Calculated properties

Crystal & Space group & System & Method & Remark & Defect formation enthalpy ΔH$_f$ [eV] \\
\hline
LiMg & Amm2 & neutral H interstitial, under -1.5% of biaxial strain in the (10-10) plane, 32-atom cell, Li-rich & DFT (PBE) & - & -0.33 \\
InGaAlAs3 & P3m1 & neutral Al-on-Ga antisite, 24-atom cell, from the pure elements & rSCAN & doubtful: it includes the strain energy of another functional's geometry & -0.39 \\
TaSiC$_2$ & P3m1 & neutral antisite Si on the Ta sublattice (SiTa) (site 2 of 2), 32-atom cell, μ$_i$ = μ$_i$(pure element) & DFT (PBE) & - & 0.57 \\
Pb2Sn4S3Se3 & Pm & neutral S-on-Sn antisite (site 4 of 4), 24-atom cell, from the pure elements & RPBE & doubtful: it includes the strain energy of another functional's geometry & 2.51 \\
alpha-magnesium antimonide & - & neutral interstitial Li (Li$_\text{i}$), 45-atom host supercell, Mg-rich regime & r2SCAN+D3(BJ) & - & 0.10 \\
NbWCo$_4$ & F$\bar{4}$3m & neutral antisite W on the Co sublattice (WCo), 24-atom cell, μ$_i$ = μ$_i$(pure element) & DFT (PBEsol) & - & 0.70 \\
Cd2HgS2Se & P3m1 & neutral Cd vacancy (next to 1 S and 3 Se), 24-atom cell, from the pure elements & SevenNet-0 (machine-learned potential) & - & 2.82 \\
MgSnN$_2$ (magnesium tin nitride) & P$\bar{6}$m2 & neutral N monovacancy (VN) (next to 2 Mg and 3 Sn), 32-atom cell, μ$_i$ = μ$_i$(pure element) & PET-OMAD-S (machine-learned potential) & - & 0.77 \\